{"formula": "β-Ga2O3", "sg": "C2/m, No. 12", "case": "pair made of a Ca atom occupying a Ga lattice site and a Fe atom occupying a Ga lattice site, charge +1, spin 3/2, on the Ga site with 6 O at a mean 2.00 Å and the Ga site with 6 O at a mean 2.00 Å, about C1 symmetry, nucleus: Ca with 6 O at 2.14 to 2.35 Å, part of the defect, 3.13 Å from the atom with the most spin", "xc": "HSE06", "remark": "the ground state is unsure; the isotropic part lacks core polarization", "isotropic ⁴³Ca hyperfine coupling a [MHz]": -2.12, "axial ⁴³Ca hyperfine coupling b (A∥ = a + 2b) [MHz]": -0.49}
{"formula": "wurtzite GaN", "sg": "P6_3mc, No. 186", "case": "pair made of a Ca atom occupying a Ga lattice site and a Mn atom occupying a Ga lattice site, charge 0, spin 3/2, about Cs symmetry, nucleus: Ca with 4 N at 2.21 to 2.29 Å, part of the defect, 3.17 Å from the atom with the most spin", "xc": "HSE06", "remark": "the isotropic part lacks core polarization", "isotropic ⁴³Ca hyperfine coupling a [MHz]": -0.72, "axial ⁴³Ca hyperfine coupling b (A∥ = a + 2b) [MHz]": 0.10}
{"formula": "monoclinic HfO2", "sg": "P21/c", "case": "Ca on Hf's site, charge -1, spin 1/2, about C1 symmetry, nucleus: Ca with 7 O at 2.20 to 2.41 Å, part of the defect, 2.28 Å from the atom with the most spin", "xc": "HSE06", "remark": "this charge is never the stable one; the isotropic part lacks core polarization", "isotropic ⁴³Ca hyperfine coupling a [MHz]": 2.06, "axial ⁴³Ca hyperfine coupling b (A∥ = a + 2b) [MHz]": -0.28}
{"formula": "monoclinic ZrO2", "sg": "P2_1/c, No. 14", "case": "Ca atom occupying a Zr lattice site, charge -1, spin 1/2, about C1 symmetry, nucleus: Ca with 7 O at 2.21 to 2.42 Å, part of the defect, 2.28 Å from the atom with the most spin", "xc": "HSE06", "remark": "this charge is never the stable one; the isotropic part lacks core polarization", "isotropic ⁴³Ca hyperfine coupling a [MHz]": 2.69, "axial ⁴³Ca hyperfine coupling b (A∥ = a + 2b) [MHz]": -0.12}